Calculated properties

| formula | symmetry | case | functional | computed band gap [eV] |
|---|---|---|---|---|
| TaPO | P2$_1$/c | (010) face, 11.4 Å film | DFT (PBE) | 0.00 |
| In$_3$PSbAs | Pmm2 | - | HSE06+D4 | 0.37 |